{"compound": "N_O-H complex near the a-HfO₂/a-InGaZn₄O₇ interface", "system": "2.7 Å into the amorphous InGaZn4O7 from interface 1", "method": "HSE", "remark": "one site in one model; shallow levels aren't counted; the passivant doesn't stay bonded at the defect; includes a wider rearrangement of the stack", "stable charge with the Fermi level at the VBM of amorphous InGaZn4O7 [e]": 4, "stable charge with the Fermi level at the CBM of amorphous InGaZn4O7 [e]": 0.00}
{"compound": "O interstitial near the amorphous Al₂O₃/amorphous InGaZn₄O₇ interface", "system": "0.6 Å into the amorphous InGaZn4O7 from interface 2, bonded to 1 In + 1 O + 1 Zn at charge 0, bonded to 1 Al + 2 In + 1 Zn at charge -2", "method": "HISS", "remark": "one site in one model; shallow levels aren't counted", "stable charge with the Fermi level at the VBM of amorphous InGaZn4O7 [e]": 0.00, "stable charge with the Fermi level at the CBM of amorphous InGaZn4O7 [e]": -2}